DFT results

BaMg6Al2 (P4/mmm) | vdW-DF-cx | formation enthalpy: -0.1 eV atom⁻¹
NaSe (sodium selenide) (C2/m, no. 12) | DFT-PBEsol | V/N: 24 Å³/atom
Si5C3 (R3m, no. 160) | MACE-MPA-0 (machine-learned potential) (remark: without LO-TO splitting) | highest optical phonon frequency at Γ: 672 cm^-1
ordered Cd0.25Hg0.5Mg0.25S0.25Se0.75 (Pm, no. 6) | PET-OMat-S (machine-learned potential) | VRH shear modulus G: 15.09 GPa | modulus of elasticity (Hill average): 40.71 GPa | Γ-point frequency of the computational cell's topmost phonon branch: 303.0 cm^-1 | formation energy referenced to the Pm phases of Cd3MgSSe3 and Hg3MgSSe3: 5.207 meV atom⁻¹ | ν_VRH: 0.349 | longitudinal sound speed in the polycrystalline material: 3.328 km s⁻¹
Pb3Zr2HfO9 (lead zirconium hafnium oxide) (P3m1, no. 156) | DFT-r2SCAN | V/N: 15 Å³/atom
ordered Ba0.5Sr0.5Cl2 (R-3m, no. 166) | DFT-r2SCAN | hole eff. mass (directional harmonic avg.): 1.292 m_e
intermetallic TiLi2 (P6/mmm, no. 191) | DFT-PBEsol | V/N: 16 Å³/atom
SrYO4 (strontium yttrium oxide) (Cm, no. 8) | DFT-r2SCAN | VRH shear modulus G: 26.30 GPa | modulus of elasticity (Hill average): 71.72 GPa | ν_VRH: 0.363 | longitudinal sound speed in the polycrystalline material: 5.195 km s⁻¹ | isotropic aggregate VS: 2.407 km s⁻¹ | θD from the mean sound velocity: 329.8 K
Ti6Zn2Al3In (I4mm) | r2SCAN+SOC (remark: doubtful: it includes the strain energy of another functional's geometry) | formation energy referenced to the P4/mmm phases of Ti3ZnAl2 and Ti3ZnIn2: 3.256 meV atom⁻¹
BaCa3Zn4Ge4 (C2/m), -0.8% uniaxial strain along [001] | DFT-r2SCAN | d_max from Ca to its first coordination shell: 3.411 Å | ⟨ε⊥⟩: 0.173 %
ordered Mg0.5Zn0.5Se (R-3m, no. 166) | PBEsol on HSE06 bands with spin–orbit coupling | electron mobility (directional average, 300 K): 153.8 cm²/Vs | basal-plane electron mobility at room temperature: 152.8 cm²/Vs | c-axis electron mobility at room temperature: 155.8 cm²/Vs | μn (∥ strain plane, avg., 300 K): 154.3 cm²/Vs | 300 K electron mobility, perpendicular to the plane of strain: 152.8 cm²/Vs | hole mobility μh at room temperature (averaged over directions): 10.50 cm²/Vs
InGa3P2Bi2 (Amm2) | DFT-r2SCAN | lattice constant a: 4.247 Å | lattice parameter b: 8.405 Å | unit-cell parameter c: 12.15 Å | density: 6.153 g/cm3 | mean nearest-neighbour (NN) spacing: 2.527 Å | Ga–neighbour distance averaged over the 4 closest atoms: 2.583 Å
ordered Mg0.5Cd1.5SnO4 (R-3m, no. 166) | DFT-HSE06 | theoretical lowest direct bandgap: 2.090 eV
CdS (cadmium sulfide) (P3_221, no. 154) | rev-vdW-DF2 | theoretical energy gap: 0.9 eV; vs observed: CdS (P63mc): band gap = 2.4 eV (295 K)
AgAlS2 (silver aluminum sulfide) (P-4m2, no. 115) | PBEsol on HSE06 bands with spin–orbit coupling | electron mobility (directional average, 300 K): 347.9 cm²/Vs | basal-plane electron mobility at room temperature: 342.1 cm²/Vs | c-axis electron mobility at room temperature: 359.4 cm²/Vs | hole mobility μh at room temperature (averaged over directions): 14.61 cm²/Vs | hole drift mobility μp (⊥ c, T = 300 K): 11.25 cm²/Vs | 300 K hole mobility along the crystallographic c axis: 21.34 cm²/Vs
AlGa4BN6 (R3, no. 146), uniaxially strained by +1% along [0001] | DD-r2SCANH | theoretical lowest direct bandgap: 4.559 eV